DFT results

[DFT-PBEsol] orthorhombic CdSr₂O₃ (Imm2), gallium atom occupying a cadmium lattice site, sublattice concentration 1/5: cell length a = 3.595 Å, b-axis lattice constant = 14.67 Å, c-axis lattice parameter = 3.605 Å, ⟨d⟩ from the doped site to its 6 NNs = 2.169 Å, ΔV/V (per-atom volumes) = 2.073 %
[DFT-PBEsol] FeNaGe₂O₆ pyroxene(001) slab, slab thickness = 10.5 Å (remark: not the ground state): maximum local spin moment = 3.738 Bohr magnetons